Crystal, Space group, Method, Result
In₃ScS₆, "I4₁/amd, No. 141", "the study of doping limits (r2SCAN+rVV10, against HSE06's band edges)", p-type pinning level E_pin − E_VBM 0.93 eV; n-type pinning energy below the CBM -0.31 eV; larger of the n-type and p-type doping limits 0.93 eV
(311)-oriented zinc-blende BiGa surface, -, DFT-r2SCAN, specific surface energy 0.62 J m⁻²
(107)-oriented Pd₃Mn₂ surface, "I4/mmm, No. 139", DFT-r2SCAN, work function Φ 4.54 eV
V₁₀Mg₉O₂₄, "P1̄, No. 2", r2SCAN+U, K0 171 GPa